Computed values

Crystal & Symmetry & Functional & Remark & net spin moment [Bohr magnetons per atom] \\
\hline
K2NaAuO2 & No. 72 & r2SCAN+rVV10 & - & 0.00 \\
Ho5O7Cl & No. 166 & r2SCAN+D4 & 4f moments left out & 0.00 \\
Pd3AuH & No. 221 & r²SCAN & - & 0.00 \\
LuH3 & No. 194 & r2SCAN+rVV10 & - & 0.00 \\
InGaTeO6 & P312 & HSE & - & 0.00 \\
Cs4OCl2 & No. 139 & r2SCAN+rVV10 & - & 0.00 \\
Li2ZnCl4 & No. 31 & r2SCAN+rVV10 & - & 0.00 \\
Re3Os4N & P-6m2 & r²SCAN & - & 0.00 \\
sulvanite Cu3NbSe4 & - & HSE & - & 0.00 \\
LiCaN & No. 62 & HSE & - & 0.00 \\
BaSb2Te2S2 & No. 2 & r²SCAN & - & 0.00 \\
ScTa2AlC2 & No. 194 & GGA-PBEsol & - & 0.00 \\
ThOs2Al & No. 166 & r²SCAN & the magnetic order is undecided & 0.32 \\
Rb2SiAs2F12 & No. 148 & r²SCAN & - & 0.00 \\
KThPt2Sb2 & No. 164 & r²SCAN & - & 0.00 \\
EuAgCl4 & No. 88 & r2SCAN+rVV10 & - & 1.00 \\
Nb6PdPt & No. 200 & r2SCAN+rVV10 & - & 0.00 \\
NdZnSbO & No. 129 & r²SCAN & 4f moments left out & 0.00 \\
KSb4F13 & No. 87 & HSE06+D3 & - & 0.00 \\
Na5HfAs3 & No. 14 & r²SCAN & - & 0.00 \\
Ca3AsN & No. 62 & HSE & - & 0.00 \\
RbBH4 & No. 62 & r²SCAN & - & 0.00 \\
LuScS2 & P-3m1 & r²SCAN & - & 0.00 \\
SrMn2Sb2 & No. 164 & r2SCAN+rVV10 & - & 0.00 \\